First-principles data

LAK predicts that F on O's site in a stack of amorphous HfO2 between TiN(111) electrodes with 5.2 more O per nm² (1.9 Å from the electrode's outer plane at interface 1, at a site bonded to 1 Hf + 3 Ti, 8.6×10¹³ per cm²) (remark: one site in one model; the defect moves or rebonds away from this site; includes a wider rearrangement of the stack; not checked against measurements) has a formation energy at the electrode's Fermi level (against F2 molecules and O2 molecules) of -1.37 eV.